When C₃Hf₂Nb₄S₃ (space group C2/c) is calculated with r²SCAN, the plasma frequency is 3.31 eV, the rms Fermi velocity is 4.54 ×10⁵ m/s, the resistivity times mean free path is 21.3 ×10⁻¹⁶ Ω m², the lowest plasma frequency is 2.07 eV, the highest plasma frequency is 3.85 eV and the resistivity times mean free path along best axis is 16.5 ×10⁻¹⁶ Ω m².
We ran r²SCAN on Al₃Hf₄N₃Ti₂ (space group C2/c) and found that its plasma frequency is 3.19 eV, its rms Fermi velocity is 3.97 ×10⁵ m/s, its resistivity times mean free path is 20.6 ×10⁻¹⁶ Ω m², its lowest plasma frequency is 2.58 eV, its highest plasma frequency is 3.48 eV and its resistivity times mean free path along best axis is 18.4 ×10⁻¹⁶ Ω m².
We ran r²SCAN on CuGaPd₁₄ (space group Amm2) and found that its plasma frequency is 4.00 eV, its rms Fermi velocity is 2.91 ×10⁵ m/s, its resistivity times mean free path is 10.9 ×10⁻¹⁶ Ω m², its lowest plasma frequency is 3.08 eV, its highest plasma frequency is 4.63 eV and its resistivity times mean free path along best axis is 8.19 ×10⁻¹⁶ Ω m².
When CaCu₂GaSi (space group Imm2) is calculated with r²SCAN, the plasma frequency is 5.58 eV, the rms Fermi velocity is 7.60 ×10⁵ m/s, the resistivity times mean free path is 12.6 ×10⁻¹⁶ Ω m², the lowest plasma frequency is 4.86 eV, the highest plasma frequency is 6.36 eV and the resistivity times mean free path along best axis is 10.9 ×10⁻¹⁶ Ω m².